## CuZn2Al, (100) thin film, about 9 Å thick, orientation given in the ordered crystal's axes, with indium in place of the outermost aluminum
DFT (PBEsol) results
mean distance to the nearest neighbour: 2.580 Å
height between the outermost atoms: 7.414 Å
distance from a replaced site to the nearest atom of the rest of the film: 2.682 Å

## MnFeNi5Ga [Amm2, orthorhombic]
DFT (PBEsol) results
mean distance to the nearest neighbour: 2.462 Å
lattice constant a: 4.090 Å
lattice constant b: 4.988 Å
lattice constant c: 8.620 Å
mean distance from Fe to its 12 nearest neighbours: 2.498 Å
mean distance from Ni to its 12 nearest neighbours: 2.494 Å

## hafnium(IV) oxide [P4_2/nmc, tetragonal], (101) face, 11.7 Å thin film
hybrid DFT (HSE06) results
mean distance to the nearest neighbour: 2.067 Å
distance between the film's outermost nuclei: 10.41 Å
shortest distance between two atoms: 2.039 Å

## YIn6, (100) thin film, thickness ~10 Å, Ga replacing the outermost In atoms
DFT (PBEsol) results
mean distance to the nearest neighbour: 2.832 Å
height between the outermost atoms: 7.772 Å
distance from a replaced site to the nearest atom of the rest of the film: 2.785 Å

## NpSi [Cmcm, orthorhombic], (001) face, 10.2 Å thin film
DFT (r2SCAN) results
mean distance to the nearest neighbour: 2.363 Å
distance between the film's outermost nuclei: 9.024 Å
shortest distance between two atoms: 2.285 Å

## lithium ozonide [Imm2, orthorhombic], (100) face, 4.1 Å thin film
DFT (r2SCAN) results
mean distance to the nearest neighbour: 1.518 Å
distance between the film's outermost nuclei: 2.546 Å
shortest distance between two atoms: 1.336 Å

## AuCu2Zn [I-4m2, tetragonal], (100) face, 9.4 Å thin film
DFT (r2SCAN) results
mean distance to the nearest neighbour: 2.621 Å
distance between the film's outermost nuclei: 7.560 Å
shortest distance between two atoms: 2.586 Å

## MgBe2S3 [Cc, monoclinic], (010) face, 5.5 Å thin film
hybrid DFT (HSE06) results
mean distance to the nearest neighbour: 2.089 Å
distance between the film's outermost nuclei: 3.654 Å
shortest distance between two atoms: 1.996 Å

## V3Rh7, (100) thin film, thickness ≈ 13 Å, indexed as {110} in the underlying cubic cell, Pt substituted for the outermost Rh
DFT (PBEsol) results
mean distance to the nearest neighbour: 2.531 Å
height between the outermost atoms: 11.86 Å
distance from a replaced site to the nearest atom of the rest of the film: 2.588 Å

## Ta6V7 [R-3m, rhombohedral], (10-11) face, 4.3 Å thin film
DFT (r2SCAN) results
mean distance to the nearest neighbour: 2.474 Å
distance between the film's outermost nuclei: 2.956 Å
shortest distance between two atoms: 2.296 Å

## B2PSb [R3m, rhombohedral], (11-20) face, 10.4 Å thin film
DFT (r2SCAN) results
mean distance to the nearest neighbour: 2.013 Å
distance between the film's outermost nuclei: 9.547 Å
shortest distance between two atoms: 1.900 Å

## Mg6Ga2N [Fm-3m, cubic], (111) face, 19.8 Å thin film
DFT (r2SCAN) results
mean distance to the nearest neighbour: 2.317 Å
distance between the film's outermost nuclei: 17.46 Å
shortest distance between two atoms: 2.112 Å

## CaRhSb2 [R3m, rhombohedral], (11-20) face, 4.3 Å thin film
DFT (r2SCAN) results
mean distance to the nearest neighbour: 2.711 Å
distance between the film's outermost nuclei: 3.131 Å
shortest distance between two atoms: 2.546 Å

## Be4CdTe5 [I-4m2, tetragonal], (100) face, 4.1 Å thin film
hybrid DFT (HSE06) results
mean distance to the nearest neighbour: 2.384 Å
distance between the film's outermost nuclei: 3.671 Å
shortest distance between two atoms: 2.328 Å

## FePt2 [I4_1/amd, tetragonal], (001) face, 11.5 Å thin film
DFT (r2SCAN) results
mean distance to the nearest neighbour: 2.708 Å
distance between the film's outermost nuclei: 9.682 Å
shortest distance between two atoms: 2.692 Å

## TiSiGe [Fdd2, orthorhombic], (010) face, 8.6 Å thin film
DFT (r2SCAN) results
mean distance to the nearest neighbour: 2.529 Å
distance between the film's outermost nuclei: 6.732 Å
shortest distance between two atoms: 2.485 Å